Simulation summary

When tetragonal ordered PbS0.25Se0.5Te0.25 (P-4m2) is calculated with PBEsol+U+SOC, the wavenumber of the lowest-lying optical phonon at the Brillouin zone centre (negative if imaginary) is -27.49 cm⁻¹. When InGa3BP5 (R3m) is calculated with MACE-MPA-0 (machine-learned potential), the wavenumber of the lowest-lying optical phonon at the Brillouin zone centre (negative if imaginary) is 47.06 cm⁻¹. When orthorhombic La-Ni-Zn compound La2NiZn (Amm2) ((001) biaxial strain, ε = +1.5%) is calculated with AM05, the mean density of states in a window of roughly ±0.2 eV centred on E_F is 1.064 states/eV per atom, the average Fermi velocity is 2.395 10⁵ m/s, the strain energy is 1.637 meV atom⁻¹ and the average in-plane stress (tensile positive) is 0.855 GPa. We ran PET-OMat-S+D3(BJ) (machine-learned potential) on MgZnTe2 (P-4m2) and found that its atomic volume is 30.6 Å^3/atom. When trigonal titanium niobium vanadium nitride TiNb2V2N5 (P3m1) is calculated with DFT (r2SCAN) (remark: doubtful), the phonon-limited in-plane resistivity ρ_ab at 300 K is 43.16 μΩ cm, the phonon-limited resistivity along the c axis at 300 K is 201.7 μΩ cm, the dimensionless electron–phonon coupling λ_el-ph is 0.365 and the electronic mean free path at T = 300 K is 8.621 nm. We ran PET-OMat-S (machine-learned potential) on In4Ga2P3As3 (P3m1) and found that its second-order elastic constant C44 is 27.53 GPa, its Poisson's ratio (Hill) is 0.268, its Vickers hardness H_V from an empirical formula is 4.646 GPa, its v_L (polycrystal) is 4.472 km/s, its isotropic aggregate V_S is 2.517 km/s and its Debye temperature (elastic) is 281.0 K. We ran DFT (PBEsol) on trigonal yttrium scandium indium nitride YScInN3 (P3m1) ((10-10) biaxial strain, ε = -1.5%) and found that its atomic volume is 12.4 Å^3/atom. When rhombohedral zinc silicon nitride (ZnSiN2) (R3m) is calculated with vdW-DF2, the theoretical direct band gap is 1.181 eV.